First-principles data

crystal; symmetry; functional; birefringence; refractive index
rhombohedral Sc2GeTe4; No. 166; r²SCANh, of the electrons alone, at long wavelengths; 0.970; 3.511